Computed values

crystal & space group & system & method & remark & result \\
\hline
Si5C & Cmc21 & neutral F interstitial, 60-atom cell, C-rich & PET-MAD-S 1.6 (machine-learned potential) & - & E$_{f}$ -3.41 eV \\
MgHg$_{2}$Zn$_{2}$Se$_{5}$(100) & I$\bar{4}$m2 & slab thickness = 4.2 Å & DFT (PBEsol) & - & ionisation energy 5.56 eV \\
RhCo$_{2}$Ni(110) & P4mm & slab thickness = 3.6 Å & HSE06 hybrid DFT & doubtful: it includes the strain energy of another functional's geometry & E$_{surf}$ 1.59 J m-2 \\
KLaS2 & R-3m & (11-20) surface, 4.2 Å film & DFT-LDA & doubtful: it includes the strain energy of another functional's geometry & E$_{surf}$ 0.66 J m-2 \\